Simulation summary

Crystal & Case & Method & Remark & Isotropic hyperfine parameter a for In-115 [MHz] & ¹¹⁵In HFCC (smallest-magnitude principal component) [MHz] & Principal ¹¹⁵In hyperfine coupling constant of intermediate magnitude [MHz] & ¹¹⁵In HFCC (largest-magnitude principal component) [MHz] \\
\hline
reduced-density amorphous InGaZnO4 (ρ = 4.75 g cm⁻³) & In atom (neighbours O at 2.07, 2.09, 2.15, 2.16 and 2.25 Å; nearest metal Ga at 2.98 Å; 2.73 Å from the defect) at an O vacancy holding two H (charge +1; as two H on metals; the missing O was bonded to 1 In and 3 Zn; nearest metals Zn at 1.8 Å, In at 2.0 Å, Zn at 2.1 Å, Zn at 3.0 Å and Zn at 3.1 Å) & HSE06 on r2SCAN geometries & a learned potential made the glass; the structure isn't a minimum in HSE06; this method's Ga and In couplings were 30 to 70% too small in two measured radicals; the isotropic part lacks core polarization; this form is never the stable one in HSE06 & -43.1 & -41.0 & -43.7 & -44.7 \\
amorphous indium gallium zinc oxide with an atomic ratio of In:Ga:Zn = 2:3:1 & In atom (neighbours O at 2.07, 2.09, 2.10, 2.14 and 2.39 Å; nearest metal Ga at 3.28 Å; 5.76 Å from the defect) at an O vacancy (charge +1; the missing O was bonded to 2 Ga and 1 Zn; nearest metals Ga at 1.8 Å, Zn at 2.1 Å, Ga at 2.2 Å, Zn at 2.8 Å and Ga at 3.2 Å) & r2SCAN & not checked against measurements; a learned potential made the glass; it may ionize in a larger cell; this method's Ga and In couplings were 30 to 70% too small in two measured radicals; the isotropic part lacks core polarization; this form is never the stable one in HSE06 & 78.9 & 77.9 & 78.2 & 80.7 \\
amorphous indium gallium zinc oxide with an atomic ratio of In:Ga:Zn = 2:1:2 & In atom (neighbours O at 2.06, 2.15, 2.19, 2.19, 2.33 and 2.60 Å; nearest metal Ga at 3.02 Å; 4.52 Å from the defect) at an O vacancy (charge +1; the missing O was bonded to 3 In and 1 Ga; nearest metals Ga at 1.8 Å, In at 2.4 Å, In at 2.4 Å, In at 2.5 Å and Ga at 3.6 Å) & r2SCAN & not checked against measurements; a learned potential made the glass; this method's Ga and In couplings were 30 to 70% too small in two measured radicals; the isotropic part lacks core polarization; this form is never the stable one in HSE06 & 103 & 102 & 103 & 105 \\
amorphous indium gallium zinc oxide with an atomic ratio of In:Ga:Zn = 3:2:1 & In atom (neighbours O at 2.13, 2.17, 2.23, 2.25, 2.27 and 2.29 Å; nearest metal Ga at 3.16 Å; 5.07 Å from the defect) at an O vacancy (charge +1; the missing O was bonded to 1 In, 2 Ga and 1 Zn; nearest metals In at 2.0 Å, Ga at 2.0 Å, Zn at 2.5 Å, Ga at 2.5 Å and Ga at 3.5 Å) & r2SCAN & not checked against measurements; a learned potential made the glass; this method's Ga and In couplings were 30 to 70% too small in two measured radicals; the isotropic part lacks core polarization; this form is never the stable one in HSE06 & 32.2 & 31.0 & 31.4 & 34.2 \\
amorphous indium gallium zinc oxide with an atomic ratio of In:Ga:Zn = 4:2:3 & In atom (neighbours O at 2.10, 2.12, 2.19, 2.22 and 2.26 Å; H at 2.01 Å; nearest metal Zn at 3.03 Å; 2.01 Å from the defect) at interstitial H (charge 0; as H on metal; nearest metals In at 2.0 Å, In at 2.2 Å, Ga at 2.3 Å, In at 2.5 Å and In at 3.3 Å) & LAK on r2SCAN geometries & a learned potential made the glass; the isotropic part lacks core polarization; this form is never the stable one in HSE06 & -43.0 & 11.8 & -69.7 & -71.1 \\
amorphous indium gallium zinc oxide with an atomic ratio of In:Ga:Zn = 1:1:2 & In atom (neighbours O at 2.10, 2.12, 2.23, 2.24 and 2.26 Å; nearest metal Ga at 3.11 Å; 1.98 Å from the defect) at an O vacancy holding one H (charge 0; as H on metal; the missing O was bonded to 1 In, 1 Ga and 2 Zn; nearest metals In at 2.0 Å, In at 2.0 Å, Zn at 2.1 Å, Ga at 2.6 Å and Zn at 3.3 Å) & r2SCAN & not checked against measurements; a learned potential made the glass; it may ionize in a larger cell; this method's Ga and In couplings were 30 to 70% too small in two measured radicals; the isotropic part lacks core polarization; this form is never the stable one in HSE06 & 1349 & 1310 & 1318 & 1419 \\
amorphous In-Ga-Zn oxide (In:Ga:Zn = 4:1:1) & In atom (neighbours O at 2.06, 2.10, 2.10, 2.14 and 2.29 Å; nearest metal Ga at 3.06 Å; 5.05 Å from the defect) at an O vacancy (charge +1; the missing O was bonded to 4 In; nearest metals In at 2.2 Å, In at 2.3 Å, In at 2.5 Å, In at 2.7 Å and Ga at 3.3 Å) & r2SCAN & not checked against measurements; a learned potential made the glass; it may ionize in a larger cell; this method's Ga and In couplings were 30 to 70% too small in two measured radicals; the isotropic part lacks core polarization; this form is never the stable one in HSE06 & 180 & 176 & 177 & 187 \\
amorphous In-Ga-Zn oxide (In:Ga:Zn = 5:1:3) & In atom (neighbours O at 2.05, 2.06, 2.18, 2.18 and 2.21 Å; nearest metal In at 2.98 Å; 5.21 Å from the defect) at an O vacancy (charge +1; the missing O was bonded to 2 In and 2 Zn; nearest metals Zn at 1.7 Å, In at 2.1 Å, In at 2.2 Å, Zn at 2.9 Å and Zn at 3.4 Å) & HSE06 on r2SCAN geometries & not checked against measurements; a learned potential made the glass; the structure isn't a minimum in HSE06; it may ionize in a larger cell; this method's Ga and In couplings were 30 to 70% too small in two measured radicals; the isotropic part lacks core polarization; this form is never the stable one in HSE06 & 103 & 99.0 & 99.0 & 110 \\